With PBEsol, we obtain for Mg4Zn3O7 (Cm) a lattice parameter a of 13.04 Å, a cell length b of 3.001 Å, a cell length c of 7.338 Å, a mass per unit volume of 5.053 g/cc, a mean distance to the closest neighbouring atom of 2.104 Å and a β (conventional cell) of 112.0 degrees.

Calculations on Na2NbNO6 (R32) (pressure: 7.5 GPa) with HSE06@PBE yield a calculated smallest valence-to-conduction band gap at the same k-point of 3.654 eV.

With LDA, we obtain for ordered Ta0.5Nb0.5N (Cm) (+2.4% strain along [001], no Poisson relaxation) a mean distance to the closest neighbouring atom of 2.085 Å, a shortest Nb–X distance (X in the first shell) of 2.046 Å and a longest Nb–X distance (X = first-shell neighbor) of 2.174 Å.

Calculations on Ga3N2As (I-4m2) with PBEsol yield a volume of 14.5 Å^3/atom.